DFT results

Task: estimate the DFT (LDA) result for CoTe2 (P-3m1) (remark: doubtful: it includes the strain energy of another functional's geometry).
Answer: relative energy E_rel (reference: Pnnm structure) -12.04 meV atom⁻¹

Q: What does DFT-PBEsol give for fluorite-type strontium chloride (initial structure: fluorite)?
A: The relative energy E_rel (reference: Pnnm structure) is -56.76 meV atom⁻¹.